Within WC, tetragonal CaCoNiAs2 in No. 119 is found to have a density of states N(E) averaged over approximately E_F ± 0.2 eV of 0.794 states/eV per atom, a spin polarization around the Fermi energy of -32.97 % and a maximum local spin moment of 0.612 μ_B.
Within LDA, rhombohedral MoSeTe in No. 160 is found to have a conduction-band effective mass of 0.52 m₀.